AgMoO<sub>3</sub> [Pm-3m] | PBEsol | net moment 0.00 μB per atom
LaB2C2 [P4/mbm] | r2SCAN+rVV10 | highest plasma frequency of any direction 5.20 eV | difference between the highest and the lowest plasma frequency 1.55 eV
CaLiN [Pnma] | r2SCAN | static permittivity 12.1
IrRh<sub>4</sub>Sc [C2/m] | r2SCAN | energy of formation -0.46 eV per atom
As<sub>2</sub>F<sub>18</sub>Na<sub>3</sub>Sb [R-3] | r2SCAN | energy of formation -2.63 eV per atom
K<sub>2</sub>NaO<sub>3</sub>Sc [Cmme] | r2SCAN+rVV10 | density 2.63 g/cm³ | energy above competing phases 32 meV/atom | cohesive energy 4.55 eV/atom
BaNd<sub>2</sub>S<sub>4</sub> [I-42d] | Boltzmann equation in r2SCAN | share of the lattice thermal conductivity that is tunnelling between modes at 300 K by the Boltzmann equation in r2SCAN 16 % | mean lattice thermal conductivity at 300 K by the Boltzmann equation in r2SCAN 1.29 W/(m K) | ratio of the lattice thermal conductivity in r2SCAN at 300 K in the best direction to that in the worst 1.0 | lattice thermal conductivity in r2SCAN at 300 K in the worst direction 1.27 W/(m K) | mean width of the phonons, as a share of their frequency, in r2SCAN at 300 K 3.0 %
Na4Ba5W7O28 [P-4] | r2SCAN | density 5.80 g/cm³ | energy above competing phases 27 meV/atom | cohesive energy 6.08 eV/atom
LiSSe<sub>6</sub>SiY<sub>3</sub> [P2<sub>1</sub>] | r2SCAN+rVV10 | lowest optical vibration at Γ 37 cm⁻¹ | highest vibration at Γ, with the longitudinal shift 444 cm⁻¹ | mean frequency of the polar vibrations 146 cm⁻¹
Mg3Al2N4 [P-3m1] | r2SCAN | volume 11.1 Å³ per atom
SrZn4Al [Cmmm] | PBEsol | net moment 0.00 μB per atom
CuHfNaS<sub>3</sub> [Cmcm] | r2SCAN+rVV10 | net moment 0.00 μB per atom